Simulation summary

RPBE on rescaled r2SCAN geometries run on RuSi (space group Pm-3m), freestanding 0.76 nm thick membrane with (111) surface orientation, made, 9 atomic layers, both faces Si-terminated, 300 K, current along [1-21] (remark: not checked against measurements) finished: ballistic conductance per width (Fermi level shifted by -0.2 eV) = 7.38 G₀/nm, ballistic conductance per width (Fermi level shifted by -0.1 eV) = 7.49 G₀/nm, ballistic conductance per width (Fermi level shifted by +0.1 eV) = 5.55 G₀/nm, ballistic conductance per width (Fermi level shifted by +0.2 eV) = 3.84 G₀/nm
rev-vdW-DF2 run on PtF4 (space group Fdd2) (remark: not checked against measurements; has imaginary modes) finished: harmonic enthalpy of formation at 298 K (from solid Pt and F2 gas at 1 bar) = -1.285 eV/atom
LAK on r2SCAN geometries run on InGaZnO4 in a low-density amorphous state at 4.75 g/cm³, O atom (of a hydroxyl; neighbours Zn at 2.00 Å (which has 4 O), Zn at 2.01 Å (4 O), Zn at 2.06 Å (4 O); H at 0.998 Å; 1.0 Å from the defect) at interstitial H (charge -1; as a hydroxyl; nearest metals Zn at 2.4 Å, Zn at 2.4 Å, Zn at 2.5 Å, Zn at 2.5 Å and Ga at 2.6 Å) (remark: such values missed their lab check; a learned potential made the glass; it may ionize in a larger cell; metals trap two of the electrons, and in HSE06 such forms are almost never as stable as charge +1) finished: quadrupole coupling C_Q of ¹⁷O = -4.98 MHz, field-gradient asymmetry η = 0.57
r2SCAN-D4//ωB97X-D3(BJ) run on gas-phase dissociation Hf(NMe2)2(OH)2 → Hf(NMe2)2(OH) + OH (remark: not checked against measurements) finished: bond dissociation energy at 0 K = 5.54 eV
B2GP-PLYP-D3(BJ)//ωB97X-D3(BJ) run on gas-phase ion-pair formation e⁻ + Ru(allyl)2(cod) → Ru(allyl)2⁻ + cod⁺ + e⁻, cod: 1,5-cyclooctadiene (remark: not checked against measurements) finished: thermochemical threshold energy at 0 K = 10.19 eV
transition-state theory on optB88-vdW//r2SCAN+rVV10 run on bare Mo(110), reaction AlMe3 → C3H8Al* + H* (by C-H scission; AlMe3 = trimethylaluminium), 1.12 nm² cell, gas at 10 Pa (remark: r2SCAN+rVV10 missed its lab check on sticking probabilities; a lower path may exist; a lower, reacted state exists; with estimated vibrations) finished: Arrhenius activation energy of the reaction from the adsorbed state (250 °C) = 0.51 eV, log10 of the rate constant of the reaction from the adsorbed state in s⁻¹ (250 °C) = 8.7, log10 of the reverse rate constant in s⁻¹ (250 °C) = -0.8, log10 of the reaction probability per collision (250 °C) = 0.0
r2SCAN+rVV10//rev-vdW-DF2 run on reaction Ru(tmm)(CO)2* → Ru(CO)2* + tmm* on Al-terminated RuAl(100), tmm: trimethylenemethane (remark: this method puts whole depositions too far uphill; a bond is so stretched that an adsorbate may be little more than its pieces) finished: reaction energy (each species adsorbed separately) = -0.16 eV
CCSD(T)//PBE0-D3(BJ) run on gas-phase reaction Zn(OH)2 → Zn(OH) + OH (remark: not checked against measurements) finished: bond dissociation enthalpy at 298 K = 421.5 kJ/mol
harmonic transition-state theory on rev-vdW-DF2 run on the reaction TiI2* → TiI* + I* on Si-terminated C54-TiSi2(111) (remark: this method missed its lab check on barriers) finished: log10 of the forward rate constant in s⁻¹ (200 °C) = 9.6, log10 of the forward rate constant in s⁻¹ (300 °C) = 10.1, log10 of the forward rate constant in s⁻¹ (400 °C) = 10.4, log10 of the backward rate constant in s⁻¹ (300 °C, per site at unit coverages) = 11.5
scalar-relativistic r2SCAN run on isolated neutral Sr–Lu diatomic system, lowest electronic state found, classical scattering by the repulsive part of the potential, by centre-of-mass energy (remark: not checked against measurements) finished: momentum-transfer cross section (at 100 eV) = 5.08 Å², momentum-transfer cross section (at 300 eV) = 3.20 Å², momentum-transfer cross section (at 1000 eV) = 1.80 Å², momentum-transfer cross section (at 3000 eV) = 1.00 Å²
r2SCAN+rVV10 run on bare (110) face of tungsten, reaction MoOCl4 → MoOCl3* + Cl* at a full inhibitor layer of butanal (bound by butanal → C4H7O* + ½ H2; 4.0 per nm²), less one molecule per cell,, 1.48 nm² cell (remark: not checked against measurements; the inhibitors move aside, over an unknown barrier) finished: reaction energy (from the separated reactants to the adsorbed products) = -4.20 eV
PBEsol + dilute-defect thermodynamics run on Al4Ca (space group I4/mmm), vacant Ca site (remark: not checked against measurements) finished: effective formation energy at low temperature (stoichiometric crystal) = 0.52 eV
RPBE run on Ti monomer on Ir(111) (remark: the same calculation in r2SCAN+rVV10 missed its lab check on barriers) finished: hopping diffusion barrier in the easiest direction = 0.397 eV
LC-ωPBE run on Ge_2Si≡Ge• near SiO2 on relaxed Si0.25Ge0.75(001), 0.5 Å into the Si0.25Ge0.75 from interface 2, total charge 0, reaction: Ge• + H2 → Ge-H + H (remark: one path at one site in one model; the released atom ends up bonded, not free; the same calculation in HSE06 missed its lab check) finished: energy of the initial state relative to the neutral dangling bond alone and H2 in the gas = 0.02 eV, reaction energy from separated reactants to separated products = 1.19 eV
harmonic transition-state theory on rev-vdW-DF2 run on Si3H8* → SiH3SiH2* + SiH3* on the Ni/Si-terminated NiSi(010) surface (b < a < c) (remark: this method missed its lab check on barriers; an adsorbate has partly split) finished: log10 of the forward rate constant in s⁻¹ (200 °C) = 4.9, log10 of the forward rate constant in s⁻¹ (300 °C) = 6.1, log10 of the forward rate constant in s⁻¹ (400 °C) = 7.0
r2SCAN+rVV10 run on Pbcn-phase Hf0.5Zr0.5O2 supercell with substitutional doping of 6.25 Gd per 100 cations and 3.12 F per 100 anions, stress-free, one quasi-random Hf15Zr15Gd2O62F2 cell finished: mean Bader charge of Gd = 2.24 e, mean Bader charge of Hf = 2.74 e, mean Bader charge of Zr = 2.70 e, mean Bader charge of O = -1.36 e, mean Bader charge of F = -0.82 e